crystal; symmetry; case; functional; remark; ω_max(Γ) [cm-1]
hexagonal PtCu5; P-62m, no. 189; -; PET-OMat-S (machine-learned potential); without LO-TO splitting; 230
trigonal ordered In0.25Ga0.75Te0.5S0.5; P3m1, no. 156; under 3 GPa pressure; vdW-DF3-opt1; without LO-TO splitting; 310